Simulation summary

Hf2TaSe6 (C2/m) by rVV10 => ΔE_f -1.06 eV/atom
Ta4V4FeCo3 (No. 89) by HSE06 => ΔE_f 0.17 eV/atom
NbW3 (Fm-3m), neutral W vacancy (next to 4 Nb and 4 W), 32-atom cell, W-rich by r²SCAN => defect formation energy 3.77 eV
RbAgO2(100) (No. 63), film thickness 4.6 Å by PBEsol => ionisation energy 3.51 eV